Computed values

With binary-encounter-Bethe (BEB) theory on Hartree-Fock orbitals with an ωB97M-V threshold, we obtain for gaseous AlF3(OMe2) (name: (dimethyl ether)trifluoroaluminium) (remark: not checked against measurements) a total electron-impact ionization cross section at 200 eV of 9.81 Å², a total electron-impact ionization cross section at 500 eV of 6.27 Å² and a total electron-impact ionization cross section at 1000 eV of 3.94 Å².
With binary-encounter-Bethe (BEB) theory on Hartree-Fock orbitals with an ωB97M-V threshold, we obtain for gaseous C2F6 (name: hexafluoroethane) (remark: not checked against measurements; its ionization threshold is unsure) a total electron-impact ionization cross section at 200 eV of 7.66 Å², a total electron-impact ionization cross section at 500 eV of 5.28 Å² and a total electron-impact ionization cross section at 1000 eV of 3.42 Å².